Calculated properties

Co2PrGe2 [I4/mmm], (103) face, spin-restricted
functional: r2SCAN meta-GGA
work function: 4.00 eV

Ag4Pd3 [R-3m], (10-14) face
functional: r2SCAN meta-GGA
work function: 4.64 eV

Mo5W7 [Cmmm], (201) face
functional: r2SCAN meta-GGA
work function: 4.70 eV

Ir2CoTe6 [C2/m], (001) face, spin-restricted
functional: r2SCAN meta-GGA
work function: 5.08 eV